DFT results

We ran r2SCAN+U on NiMoF6 in R-3 and found that its average vibrational frequency of the nickel atoms is 231 cm-1, its average vibrational frequency of the molybdenum atoms is 262 cm-1 and its average vibrational frequency of the fluorine atoms is 300 cm-1. We ran r²SCAN on Ru2Ge3 in Pbcn and found that its optical dielectric constant is 23.1, its lattice contribution to the permittivity ε_latt is 51.0, its refractive index n is 4.80, its Δn is 0.259, its normal-incidence reflectance below the band gap is 0.429 and its high-frequency polarizability α_∞ is 15.9 Å³ per formula unit.